Calculated properties

* Cs2RbCdF6 [Fm-3m]: r2SCAN cadmium 4d density of states at the Fermi energy per eV per cadmium atom 1.04, fluorine 2p density of states at the Fermi energy per eV per fluorine atom 0.73
* SrAg3Ti4O12 [Im-3]: r2SCAN convex hull distance ΔE_hull 26 meV atom⁻¹, cohesive energy 5.54 eV per atom, crystal density 5.98 g cm⁻³
* Sr2GeO4 [Pna21]: HSE06 calculated bandgap energy 5.5 eV
* Pt9In2Sn [P4/mmm]: r2SCAN average QTAIM atomic volume of Pt 17.3 Å³, average QTAIM atomic volume of In 12.8 Å³, average QTAIM atomic volume of Sn 13.4 Å³